DFT results

According to PBE, a free-standing 2D crystal of 1T-HfSe2 (1-layer slab) has an electron affinity (EA) of 4.9 eV. At the PBEsol level, the (11-20) surface plane of AlGaNP (P3m1) (3.5 Å thick film) shows a surface energy σ of 0.4 J/m². According to r2SCAN, a free-standing 2D crystal of ordered SnS0.5Se0.5 has an ionization potential (IP) of 4.4 eV. Measurements on Ni (P63/mmc) find a = 2.49 Å (α, hcp). According to PBEsol, hexagonal close-packed Ni has a unit cell dimension a of 2.444 Å and a unit-cell edge length c of 4.020 Å. At the r2SCAN level, the (1 1 0) surface plane of antifluorite K2O (Fm-3m) (6.7 Å thick film) shows a ⟨d_NN⟩ of 2.676 Å, an extent of the slab's atomic coordinates along the surface normal of 4.553 Å and a minimum nearest-neighbour distance of 2.630 Å. According to PBE, CuCo3 (P-6m2) has a bulk modulus of 183 GPa. According to optB86b-vdW, the (110) surface of MnFePtCo (P4mm) (8.0 Å film) has a magnetic moment of 2.1 μ_B/atom. According to HSE06, a neutral vacancy on the Ge sublattice (V(Ge)) in a sheet of GeS2 (36-atom host supercell) has an electron affinity (EA) of 4.9 eV. At the rev-vdW-DF2 level, an As substitutional on Se (As(Se)) (site 4 of 5) in Mo3NbSe5Te3 (P3m1) (x_As = 20%) shows a unit cell dimension a of 3.430 Å, a unit-cell edge length c of 26.28 Å, a mean distance between the dopant and its 3 nearest neighbours of 2.553 Å and a lattice volume change on a per-atom basis of -1.064 %. According to LAK, a neutral Ge-on-Si antisite (site 1 of 5) in W3MoGeSi7 (Pmm2) (24-atom cell, from the pure elements) (remark: doubtful: it includes the strain energy of another functional's geometry) has an E_form of 0.8 eV. According to PBEsol, ordered NbMo1.5W0.5 (P3m1) has a DOS within ~0.4 eV of E_F of 0.564 states/eV per atom. At the PET-OMat-S (machine-learned potential) level, a neutral vacancy on the Se sublattice (V(Se)) (site 1 of 3) in a sheet of HfSSe (27-atom host supercell, chemical potentials taken from the elemental phases) shows an E_form of 2.9 eV. At the PBE level, a Pb substitutional on Sb (Pb(Sb)) (site 1 of 3) in a sheet of BiSb3Se2Te4 (1/6 substitution) (remark: doubtful: the moment doesn't fit the electron count, so bands are partly filled on this k-mesh) shows a total spin moment m_s of the cell of 0.778 Bohr magnetons and a largest atomic spin magnetic moment of 0.065 Bohr magnetons. At the PET-OMAD-S (machine-learned potential) level, Al4CuRu (I422) shows a ΔH_f of -0.3 eV atom⁻¹. At the PBE level, a Sn substitutional on Ti (Sn(Ti)) in TiBaO3 (Pm-3m) (1/8 substitution) (remark: doubtful: it includes the strain energy of another functional's geometry) shows a substitution energy of 4.4 eV. According to PBE, a sheet of Hf2Se3S has an ionization potential (IP) of 5.7 eV. At the AM05 level, the (1 1 0) surface plane of zircon-type HfSiO4 (9.4 Å thick film) (remark: doubtful: the pseudopotential, basis or grid may have caused an error) shows a calculated min. direct gap of 3.580 eV. At the PET-MAD-S 1.6 (machine-learned potential) level, the (0 0 1) surface plane of BiSb (P2/c) (9.6 Å thick film) shows a surface energy σ of 0.4 J/m². At the PBEsol level, antifluorite Na2Se shows a static dielectric constant ε_0 of 7. According to revTPSS, an In substitutional on Zn (In(Zn)) in ZnSiN2 (P3m1) (1/9 substitution) (remark: doubtful) has a total spin moment m_s of the cell of 0.336 Bohr magnetons and a largest atomic spin magnetic moment of 0.012 Bohr magnetons. At the PBEsol level, a neutral Tl-on-Cu antisite in Cu2TlTe2 (I4/mmm) (25-atom cell) shows a DOS within ~0.4 eV of E_F of 0.375 states/eV per atom. According to RPBE, the (11-20) surface plane of ordered FeTe0.5Se0.5 (R-3m) (5.5 Å thick film) (remark: doubtful) has a DOS within ~0.2 eV of E_F of 1.442 states/eV per atom. At the CHGNet 0.3.0 (machine-learned potential) level, the (1 0 0) surface plane of α-TiO (9.7 Å thick film) shows a surface energy σ of 0.7 J/m². According to rev-vdW-DF2, a sheet of BeCl2 (P-3m1) (2 layers) has an ionization potential (IP) of 7.8 eV. At the SevenNet-0 (machine-learned potential) level, SnZr2SiO8 (I-4m2) shows a lowest optical-branch frequency at the BZ center (negative for an imaginary mode) of 66.67 cm⁻¹. According to LDA, a free-standing 2D crystal of Pt3SSe2Te3 (P3m1) (1-layer slab) (remark: doubtful) has a DOS within ~0.2 eV of E_F of 0.271 states/eV per atom. At the PBE+D3(BJ) level, a free-standing 2D crystal of CuTe2Cl (P2_1/c) (1-layer slab) shows an electron affinity (EA) of 4.2 eV. At the r2SCAN+D4+SOC level, the (0 1 0) surface plane of SrBa2Si6 (C2/m) (6.0 Å thick film) shows a work function Φ of 3.5 eV. According to PBE, a Pt substitutional on Ni (Pt(Ni)) (next to 4 Co, 6 Cu and 2 Ni) in Cu2NiCo (Cm) (x_Pt = 25%) has a DOS within ~0.4 eV of E_F of 0.995 states/eV per atom, a spin polarisation near the Fermi level of -60.27 %, a total spin moment m_s of the cell of 8.034 Bohr magnetons and a largest atomic spin magnetic moment of 1.733 Bohr magnetons. At the PBE level, Ti substituting for Sc in ScInN2 (P4/mmm) (1 in 8) (remark: doubtful) shows a total spin moment m_s of the cell of 0.311 Bohr magnetons and a largest atomic spin magnetic moment of 0.112 Bohr magnetons. At the revPBE level, the (1 1 0) surface plane of PtRh (P4/mmm) (9.6 Å thick film) shows a work function Φ of 5.2 eV. At the PBEsol level, In3ScO6 (R32) shows a mass density of 6.447 g/cm^3, a ⟨d_NN⟩ of 2.104 Å, a unit cell dimension a of 5.462 Å, a unit-cell edge length c of 29.03 Å and an average distance between Sc and its 6 nearest neighbours of 2.131 Å.